First-principles data

According to PET-OMat-S (machine-learned potential), ZrTi2N3 in Immm has an average volume per atom of 10.6 Å³ per atom.
At the rSCAN level, YAlO<sub>3</sub> in Cm, No. 8 (remark: doubtful) shows an orientationally averaged effective hole mass (harmonic average) of 1.018 m0.